DFT results

interstitial carbon at the coincidence boundary between IrAl(110) and the Ta-terminated (0001) surface of WC-type TaN, one solute atom per 1.14 nm², matched at 9:16 surface cells, rotated by 5.9°, TaN strained by -0.4% and -4.2% | r2SCAN (remark: not checked against measurements; an idealized interface, with no sites tried inside the TaN; the host has moments that may be an artifact; the conductor would break within itself first) | fracture-surface segregation energy of an interstitial solute relative to bulk IrAl, solute on the IrAl side (negative if bound) -3.71 eV